## K2NbCl2Br4 [C2/m, monoclinic], at 1.5 GPa
PBEsol+DMFT results
maximum dynamically screened moment of a d shell in the paramagnetic state: 0.922 μ_B
max. instantaneous d moment: 1.656 μ_B

## Mn2Ir2Co2GaSi [P-4m2], +0.75% biaxial strain in the (001) plane
PBEsol+DMFT results
maximum dynamically screened moment of a d shell in the paramagnetic state: 3.604 μ_B
max. instantaneous d moment: 3.757 μ_B

## Mo4Au3O12 [Im-3, cubic], +2% biaxial strain in the (001) plane
PBEsol+DMFT results
maximum dynamically screened moment of a d shell in the paramagnetic state: 0.173 μ_B
max. instantaneous d moment: 1.647 μ_B
quasiparticle mass enhancement 1/Z: 1.183

## Sc2PdSb3 [P-4m2, tetragonal], -1.5% biaxial strain in the (001) plane
PBEsol+DMFT results
maximum dynamically screened moment of a d shell in the paramagnetic state: 0.015 μ_B
max. instantaneous d moment: 0.687 μ_B
quasiparticle mass enhancement 1/Z: 1.004

## VSn3S7Se [P3m1, trigonal], -1% biaxial strain in the (0001) plane
PBEsol+DMFT results
maximum dynamically screened moment of a d shell in the paramagnetic state: 1.235 μ_B
max. instantaneous d moment: 2.012 μ_B
quasiparticle mass enhancement 1/Z: 2.113

## Rh5Co [P-3m1, trigonal], +1% biaxial strain in the (0001) plane, other dimensions held
PBEsol+DMFT results
maximum dynamically screened moment of a d shell in the paramagnetic state: 1.035 μ_B
max. instantaneous d moment: 1.774 μ_B
quasiparticle mass enhancement 1/Z: 1.678

## Cr8InGa [P4/m]
PBEsol+DMFT results
maximum dynamically screened moment of a d shell in the paramagnetic state: 0.239 μ_B
max. instantaneous d moment: 2.013 μ_B
quasiparticle mass enhancement 1/Z: 1.340

## BaLaCoRuO6 [I-4, tetragonal]
PBEsol+DMFT results
maximum dynamically screened moment of a d shell in the paramagnetic state: 2.738 μ_B
max. instantaneous d moment: 2.789 μ_B